{"formula": "low-density a-InGaZnO4 (ρ = 5.53 g/cm³)", "case": "O atom (bonded to 1 In and 3 Zn; 3.85 Å from the defect) at an O vacancy holding one H (charge -1; as H on metal; the missing O was bonded to 1 Ga and 2 Zn; nearest metals Zn at 1.8 Å, Zn at 2.5 Å, Ga at 2.7 Å, Zn at 3.4 Å and Ga at 3.8 Å)", "xc": "r²SCAN", "remark": "such values missed their lab check; a learned potential made the glass; metals trap two of the electrons, and in HSE06 such forms are almost never as stable as charge +1", "C_Q (e²qQ/h) of ¹⁷O [MHz]": 2.28, "asymmetry parameter of the nuclear quadrupole interaction": 0.34}